Calculated properties

r²SCAN gives Ca2CuSn3 (Pmm2) a spectral reflectance R(λ) at 450 nm of 47 %, a spectral reflectance R(λ) at 550 nm of 52 %, a spectral reflectance R(λ) at 633 nm of 46 % and a spectral reflectance R(λ) at 650 nm of 46 %.
r²SCAN gives InNb$_4$C$_2$As (P-6m2, #187) a spectral reflectance R(λ) at 450 nm of 49 %, a spectral reflectance R(λ) at 550 nm of 52 %, a spectral reflectance R(λ) at 633 nm of 49 % and a spectral reflectance R(λ) at 650 nm of 49 %.